Simulation summary

r2SCAN predicts that an O atom (bonded to 3 Ga; 2.51 Å from the defect) at an O vacancy holding one H (charge +1; as H on metal; the missing O was bonded to 3 Ga; nearest metals Ga at 1.7 Å, Ga at 2.0 Å, Ga at 2.0 Å, Ga at 2.9 Å and Ga at 3.1 Å) in amorphous-phase Ga2O3 (remark: not checked against measurements; a learned potential made the glass; without the cell's charged background, about 0.2 eV higher per unit of positive charge; with the core hole its sign may differ) has an initial-state contribution to the O 1s binding energy shift from the average over O atoms in the defect-free film of 0.50 eV and an initial-state oxygen 1s core-electron binding energy minus that of the same atom without the defect of 0.41 eV.